Simulation summary

formula, symmetry, system, functional, remark, result
elementary step CH₃C(CH₂)CH₃* → CH₃C(CH₂)CH₂* + H* on the Al/Cu-terminated θ-CuAl₂(101) surface, -, -, RPBE//rev-vdW-DF2, "the reactant is unbound in this method, so this means little", E_a from the adsorbed reactant 0.78 eV
"[M − Cl]⁻ channel of gas-phase DEA to M = MoCl₅(py), yielding MoCl₄(py)⁻", -, py: pyridine, ωB97M-V//ωB97X-D3(BJ), not checked against measurements; far from the other functionals, 0 K thermochemical threshold energy -1.08 eV
hydroxylated low-cristobalite SiO₂(101) with 4.9 non-geminal silanols per nm², -, "etch step (*O)3Si(OH) + HF(g) + NH3(g) → (*O)3SiF + H2O(g) + NH3(g) (HF replacing OH, with NH3 as the proton's relay), 1.63 nm² supercell", r2SCAN+rVV10, -, ZPE correction to the reaction energy (separated reactants → separated products) 0.01 eV
Ga₂O₃ in the amorphous state, -, "O atom (bonded to 3 Ga; 3.05 Å from the defect) at an O vacancy (charge 0; the missing O was bonded to 2 Ga; nearest metals Ga at 1.4 Å, Ga at 1.6 Å, Ga at 2.7 Å, Ga at 3.6 Å and Ga at 3.6 Å)", LAK on r2SCAN geometries, such values missed their lab check; a learned potential made the glass, oxygen-17 quadrupolar coupling C_Q 3.58 MHz
bare β-Si₃N₄ (0001) surface, -, "C atom (bonded to H and 2 C, and to Si of the surface) of intact adsorbed HfCp(NMe2)3, at a coverage of 0.67/nm²", r2SCAN on r2SCAN+rVV10 geometries, "the surface is metastable, as it has a lower form; partly dissociated, with a bond stretched by over 18%; at best metastable, as a reacted form is lower", "C Bader charge (ground state) -0.62 e; Bader charge of C with the core hole (hole charge included) -1.40 e; screening electrons gained by the adsorbate with the core hole (Bader count, which overstates charge transfer) 0.26"
TaC (tantalum(IV) carbide), Fm3̄m, "unsupported 0.39-nm-thick nanosheet with (111) faces, made, 3 atomic planes, both outermost planes Ta, [101̄] transport at 300 K", RPBE on rescaled r2SCAN geometries, not checked against measurements, ballistic-limit G/W 4.77 G₀/nm; specific ballistic conductance G_b/A 0.949 ×10¹⁵ S/m²; ballistic conductance per unit area relative to bulk 0.897; fraction of bulk conductivity at the same constant scattering time 0.322
silyl-transfer reaction ReF₆ + Si₂Cl₆ → Re(SiCl₃)F₅ + SiCl₃F in the gas phase, -, -, transition-state theory with Eckart tunneling on PBE0-D3(BJ)//ωB97X-D3(BJ), not checked against measurements; strong spin-orbit coupling is left out, log10(k_∞/cm³ molecule⁻¹ s⁻¹) at 100 °C -48.9; log10(k_∞/cm³ molecule⁻¹ s⁻¹) at 200 °C -41.9; log10(k_∞/cm³ molecule⁻¹ s⁻¹) at 300 °C -37.2; log10(k_∞/cm³ molecule⁻¹ s⁻¹) at 400 °C -34.0
polar orthorhombic (Pca21) ZrO2 with Al on 6.25% of the cation sites and W on 3.12% of the cation sites, -, "stress-free, one quasi-random Zr29Al2WO64 cell, uniform polarization reversal through the tetragonal structure", r2SCAN+rVV10, the tetragonal structure is distorted, volume per cation at the transition state 33.79 Å³; computed band gap E_g (at the transition state) 3.12 eV
AuAl2, Fm-3m, "free-standing 0.21 nm thick (110) film, 1 atomic layer", r2SCAN, -, N(E_F) 0.866 states/(eV atom)
cyclo[C(CH₂CH₃)CH(O)CHCHCH]* → cyclo[C(CHCH₃)CH(O)CHCHCH]* + H* on Rh(100), -, -, rev-vdW-DF2, -, "breaking C-H bond distance at the TS 1.39 Å; imaginary frequency of the transition state (magnitude, rigid slab) 385 cm^-1; total net Bader charge of the adsorbed species in the TS geometry -0.49 e; ZPE correction to E_a,fwd -0.14 eV"
clean cubic TaN(100) in a distorted geometry, -, "C atom (in C12H30N4W; bonded to 3 H and C; one of 6 alike) of reacted W(NtBu)2(NMe2)2 (split into C10H24N3W (on N and Ta) and C2H6N (on Ta)), at a coverage of 0.65/nm²", RPBE ΔSCF on r2SCAN+rVV10 geometries, "its lab check passed, but had no case like this; the thin slab distorts; the surface is metastable, as it has a lower form; the slab is probably too thin, so it may be 0.4 eV off; other products may be lower; the hole is probably overscreened in this small cell", C 1s core-level binding energy relative to E_F (calibrated against one experimental peak) 285.44 eV
(110) surface of silicon with every outermost atom terminated by a single hydrogen atom, -, "etch step (*Si)(*SiH)2SiBr + HBr(g) → (*SiH)2SiBr2 + *SiH (HBr breaking the Si-Si back bond), cell area 1.25 nm²", transition-state theory on rev-vdW-DF2//r2SCAN+rVV10, r2SCAN+rVV10 missed its lab check on barriers, log10 of the reaction rate per free site in s⁻¹ from the gas phase at 1 Torr and 25 °C -29.1; log10 of the reaction rate per free site in s⁻¹ from the gas phase at 1 Torr and 250 °C -15.2; log10 of the reaction rate per free site in s⁻¹ from the gas phase at 1 Torr and 600 °C -7.7; base-10 logarithm of the first-order rate constant in s⁻¹ for reaction of the adsorbed reactant at 25 °C -22.8; base-10 logarithm of the first-order rate constant in s⁻¹ for reaction of the adsorbed reactant at 250 °C -7.6
H2O adsorbed on Mo(110) precovered with 1.1 PhMe per nm², -, supercell area of 1.75 nm², rev-vdW-DF2, this method missed its lab check on clean surfaces, E_ads (negative if bound) -0.63 eV
unsupported 6-cation-layer (111) slab cleaved from ferroelectric o-ZrO₂ (Pca21), -, "polar axis c, with 1 × (OH⁻ added on the positive face and H⁺ added on the negative face), doped with 1 Al for Zr and 1 interstitial H per 46 Å² cell, dopants in the outermost cation layer at the polarization's positive face", r2SCAN on r2SCAN+rVV10 geometries, not checked against measurements; sensitive to the arrangement of H, dopant-induced shift in the vacuum-level step ΔE_vac (P+ surface minus P− surface) 0.27 eV
amorphous In-Ga-Zn oxide (In:Ga:Zn = 2:3:1), -, "Ga atom (bonded to 4 O; 4.00 Å from the defect) at an O vacancy holding one H (charge +1; as H on metal; the missing O was bonded to 2 In and 2 Ga; nearest metals Ga at 1.9 Å, Ga at 2.2 Å, In at 2.4 Å, In at 2.4 Å and Zn at 3.5 Å)", LAK on r2SCAN geometries, such values missed their lab check; a learned potential made the glass, C_Q(⁷¹Ga) 17.0 MHz
rhombohedral lanthanum aluminum oxide, -, point defect Cᵢ, r2SCAN, -, "r_min(C–O), charge state q = +4 1.28 Å; r_min(C–O), charge state q = +3 1.36 Å; r_min(C–O), charge state q = +2 1.43 Å; r_min(C–O), charge state q = +1 1.41 Å; r_min(C–O), charge state q = 0 1.28 Å; r_min(C–O), charge state q = -1 1.36 Å"